{"compound": "cubic HgO4S", "space_group": "F-43m, no. 216", "method": "r2SCAN", "density [g cm⁻³]": 3.286, "mean nearest-neighbor separation [Å]": 1.588, "a [Å]": 8.432, "average distance from the Hg site to its 4 nearest neighbors [Å]": 2.181, "lab value": "HgO4S (rhombic, Pmn21): density = 6.47 g/cm³ (293 K)"}
{"compound": "tetragonal Ag4Ni3", "space_group": "I4/mmm, no. 139", "method": "PBEsol", "remark": "doubtful", "electronic DOS in a window of about ±0.2 eV centered on the Fermi energy [states/eV per atom]": 0.903, "largest local magnetic moment (spin contribution) [Bohr magnetons]": 0.494}
{"compound": "wurtzite AlP", "system": "-3.6% biaxial strain in the (11-20) plane", "method": "MACE-MPA-0+D3(BJ) (machine-learned potential)", "strain-induced change in total energy [meV atom⁻¹]": 25.94, "mean biaxial stress (tension positive) [GPa]": -5.457}
{"compound": "orthorhombic ordered GaP0.5As0.5", "space_group": "Cmm2, no. 35", "system": "-2% uniaxial strain along [100]", "method": "PBEsol", "hole effective mass mh* harmonically averaged over directions [m_0]": 0.148, "strain-induced change in total energy [meV atom⁻¹]": 3.616, "uniaxial tensile stress (negative in compression) [GPa]": -2.634}
{"compound": "willemite-II N4Si3", "system": "+1.5% uniaxial strain along [111]", "method": "GFN1-xTB (tight binding)", "remark": "doubtful", "hole effective mass mh* harmonically averaged over directions [m_0]": 2.392}
{"compound": "tetragonal ordered MgZr0.5Ti0.5O3", "space_group": "I4mm, no. 107", "method": "r2SCAN", "atomic volume [Å³/atom]": 13}
{"compound": "rhombohedral ordered Al0.5InGa0.5O3", "space_group": "R3, no. 146", "system": "-4.5% biaxial strain in the (0001) plane", "method": "r2SCAN", "calculated energy band gap [eV]": 3.1}
{"compound": "hexagonal diamond (C)", "method": "B3PW91", "calculated smallest direct gap [eV]": 6.868, "lab value": "C (diamond): smallest direct gap = 7.3 eV (E0' transition)"}
{"compound": "monoclinic Si4TaTi", "space_group": "P21/m, no. 11", "system": "+1% biaxial strain in the (001) plane, other dimensions held", "method": "LDA", "electronic DOS in a window of about ±0.4 eV centered on the Fermi energy [states/eV per atom]": 0.412, "strain-induced change in total energy [meV atom⁻¹]": 3.150, "mean biaxial stress (tension positive) [GPa]": 3.619}
{"compound": "monoclinic ordered SnS0.25Se1.75", "space_group": "Pm, no. 6", "system": "on the lattice of W4SSe7", "method": "PBE+D3(BJ)", "electronic DOS in a window of about ±0.4 eV centered on the Fermi energy [states/eV per atom]": 0.475}
{"compound": "TiCoAs", "space_group": "Pnma", "method": "PBE", "largest local magnetic moment (spin contribution) [Bohr magnetons]": 0.000}
{"compound": "triclinic Sb2Sn2Te5", "space_group": "P-1, no. 2", "method": "PET-MAD-S 1.6 (machine-learned potential)", "relative energy E_rel (reference: Cm ordering) [meV atom⁻¹]": 1.411}
{"compound": "rhombohedral Cl2GeLa2", "space_group": "R-3m, no. 166", "method": "r2SCAN+D3(BJ)", "density [g cm⁻³]": 4.575, "mean nearest-neighbor separation [Å]": 2.974, "a [Å]": 4.361, "c lattice constant [Å]": 27.86, "average distance from the Cl site to its 3 nearest neighbors [Å]": 2.956}
{"compound": "BiTaF8", "space_group": "Cmmm", "method": "PET-MAD-S 1.6+D3(BJ) (machine-learned potential)", "remark": "without LO-TO splitting", "highest Γ-point phonon frequency [cm^-1]": 698}
{"compound": "tetragonal ClOY", "space_group": "P4/nmm, no. 129", "method": "PBEsol", "static relative permittivity": 17}
{"compound": "orthorhombic Ba2O5SSn2", "space_group": "Pmmm, no. 47", "method": "PBE", "density [g cm⁻³]": 6.192, "mean nearest-neighbor separation [Å]": 2.284, "a [Å]": 4.181, "b [Å]": 4.744, "c lattice constant [Å]": 8.437, "average first-shell bond length around the Sn site [Å]": 2.073}
{"compound": "L12 Ag3Mg", "method": "TPSS", "remark": "doubtful", "electronic DOS in a window of about ±0.2 eV centered on the Fermi energy [states/eV per atom]": 0.281, "average electron speed at the Fermi level [10⁵ m/s]": 12.79}
{"compound": "monoclinic ordered Pt2Ge0.5Si0.5", "space_group": "C2/m, no. 12", "system": "at 6 GPa", "method": "r2SCAN", "electronic DOS in a window of about ±0.2 eV centered on the Fermi energy [states/eV per atom]": 0.230}
{"compound": "tetragonal Al4Sr", "space_group": "I4/mmm, no. 139", "system": "-3% uniaxial strain along [001]", "method": "revPBE+D3(BJ)", "electronic DOS in a window of about ±0.2 eV centered on the Fermi energy [states/eV per atom]": 0.244, "strain-induced change in total energy [meV atom⁻¹]": 7.441, "uniaxial tensile stress (negative in compression) [GPa]": -3.699}
{"compound": "rhombohedral Sb7Sn", "space_group": "R-3, no. 148", "method": "r2SCAN", "electronic DOS in a window of about ±0.2 eV centered on the Fermi energy [states/eV per atom]": 0.443}
{"compound": "tetragonal ordered Sr0.5Ca0.5AlO3", "space_group": "P4/mmm, no. 123", "system": "+1.5% uniaxial strain along [001], other dimensions held", "method": "LDA (VWN)", "calculated energy band gap [eV]": 0.0}
{"compound": "tetragonal Li2O6SnW", "space_group": "P4/m, no. 83", "system": "at 2.5 GPa", "method": "PBEsol", "remark": "doubtful", "hole effective mass mh* harmonically averaged over directions [m_0]": 1.698}
{"compound": "GeSiN2O", "space_group": "Cc", "system": "Cc order with 43% unlike pairs", "method": "PBEsol", "density [g cm⁻³]": 3.723, "mean nearest-neighbor separation [Å]": 1.709, "a [Å]": 11.47, "b [Å]": 9.167, "c lattice constant [Å]": 5.636, "angle between the a and c axes of the conventional cell [°]": 119.4}
{"compound": "orthorhombic Pb3Sn5", "space_group": "C222, no. 21", "method": "MS2", "calculated energy band gap [eV]": 0.0}